DFT results

* Si(100)-(2×1):Cl with one Cl per dimer atom, reaction Cl* + Ge2H6 → H* + GeH2(GeH3)Cl, cell footprint 1.18 nm², gas pressure set to 10 Pa: transition-state theory on ωB97M-V//r²SCAN+rVV10 (remark: r2SCAN+rVV10 missed its lab check on sticking probabilities) log10 of the net rate per site in s⁻¹, ignoring competing reactions (150 °C) -15.2, log10 of the net rate per site in s⁻¹, ignoring competing reactions (250 °C) -12.3, log10 of the net rate per site in s⁻¹, ignoring competing reactions (350 °C) -10.3, log10 of the net rate per site in s⁻¹, ignoring competing reactions (450 °C) -8.8
* W (110), bare, reaction CH3S* → CH3* + S* at a full inhibitor layer of methanethiol (bound by MeSH → CH3S* + ½ H2; 8.1 per nm²), in-plane cell area 1.48 nm²: transition-state theory on r²SCAN+rVV10 (remark: this method missed its lab check on layers' densities and losses; a higher saddle may lie on the way; other bonds change too) Arrhenius activation energy of the forward reaction (250 °C) 0.78 eV, log10 of the prefactor of the forward reaction in s⁻¹ (250 °C) 13.1, log10 of the rate constant of the forward reaction in s⁻¹ (250 °C) 5.5, log10 of the forward rate per site in s⁻¹, ignoring the reverse reaction (250 °C) 5.5
* wurtzite AlN doped with 33.3% Sc on the cation sites, (0001) film, +1% biaxial strain, one Al₃₂Sc₁₆N₄₈ SQS: LDA (remark: not checked against measurements) lattice constant a 3.278 Å, lattice constant c 4.839 Å
* hydroxylated anatase TiO₂(001) at a terminal OH coverage of 4.7 nm⁻², C atom (in C9H21O3Ti; bonded to 3 H and C; one of 6 alike) of the adsorbed product of the step O-H* + Ti(OiPr)4 → O-Ti(OiPr)3* + iPrOH, at a coverage of 0.78/nm²: r²SCAN ΔSCF on r²SCAN+rVV10 geometries (remark: its lab check passed, but had no case like this; the real surface's full reconstruction is left out; the product may have lower forms) core-level C 1s binding energy (from the vacuum level of the adsorbate-free surface, calibrated to one measured line) 289.76 eV
* β-Si3N4(0001) with 6.0 NH2 and 6.0 NH per nm², band of the symmetric N-H stretch of weakly hydrogen-bonded NH2 bonded to Si (one mode per cell) at the reacting site before the step N-H* + SiH2I2 → N-SiH2I* + HI, 1.5 nm² cell: PBEsol (remark: such values missed their lab check in r2SCAN+rVV10) harmonic wavenumber 3367 cm-1
* AlN(10-10), with one NH2 on each top Al and one H on each top N, after replacing 2.2 NH2 per nm² by Cl, 0.93 nm² cell: rev-vdW-DF2//r²SCAN+rVV10 shift of the vacuum level from the unmodified surface (against the potential deep in the slab) 0.85 eV
* tetragonal (P42/nmc) Hf0.5Zr0.5O2, clamped to the polar phase's (111) plane at +1% biaxial strain, in its own lowest orientation, one quasi-random Hf16Zr16O64 cell: LDA (remark: the same calculation in r2SCAN+rVV10 missed its lab check) energy relative to the polar Pca21 film 40.0 meV per formula unit
* Na₃B₂₀ in Cmmm, r2SCAN cell and atomic positions, with b > a > c: HSE06 product ρλ of resistivity and mean free path (constant mean free path, along a) 22.8 ×10⁻¹⁶ Ω m², product ρλ of resistivity and mean free path (constant mean free path, along b) 78.7 ×10⁻¹⁶ Ω m², product ρλ of resistivity and mean free path (constant mean free path, along c) 48.7 ×10⁻¹⁶ Ω m², product ρλ of resistivity and mean free path (constant mean free path, from the conductivity's mean over directions) 38.9 ×10⁻¹⁶ Ω m²
* wurtzite GaN, Mo atom occupying a Ga lattice site, spin-polarized, total moment 1 μB at charge state +2 and 2 μB at charge state +1: HSE06 + one-dimensional multiphonon theory (remark: other routes probably dominate; such values missed their lab check badly, and real capture can be far faster) direct multiphonon capture cross-section at 300 K (electron capture at charge +2) 1.3e-20 cm², direct multiphonon capture cross-section at 150 K (electron capture at charge +2) 9.7e-21 cm², direct multiphonon capture cross-section at 450 K (electron capture at charge +2) 3.5e-20 cm², direct multiphonon capture coefficient at 300 K (electron capture at charge +2) 3.4e-13 cm³/s, activation energy of the capture cross-section near 300 K (electron capture at charge +2) 0.04 eV
* gas-phase reaction Ru(cyclo[CHCHCHCHN])(EtCp) + Si(NH2)4 → Ru(EtCp)(NH2) + Si(NH2)3(cyclo[NCHCHCHCH]), second reactant: a molecular model of an amino group; surface modeled: silicon nitride: PW6B95-D3(BJ)//ωB97X-D3(BJ) (remark: not checked against measurements) reaction enthalpy at 298 K 195.0 kJ/mol
* adsorbed SiH on the (321) surface of molybdenum, slab cell with a surface area of 1.11 nm²: optB88-vdW//rev-vdW-DF2 mean formation energy per adsorbate (11.7 per nm², against SiH4(g) and H2(g)) -1.20 eV, mean formation energy per adsorbate (12.6 per nm², against SiH4(g) and H2(g)) -1.11 eV
* α-Al₂O₃(0001), hydroxylated, 15.3 bridging OH groups/nm², reaction O-H* + O-SiMe2(NMe2)* → (O)2SiMe2* + HNMe2 (later ligand exchange; following O-H* + SiMe2(NMe2)2 → O-SiMe2(NMe2)* + HNMe2; the grafted Si is bonded to one O of the surface), in-plane supercell area 1.37 nm²: RPBE//r²SCAN+rVV10 (remark: not checked against measurements) reaction energy (to the separated products) -0.42 eV, reaction energy (to the adsorbed products, before desorption) -0.18 eV, desorption energy of the gaseous product -0.24 eV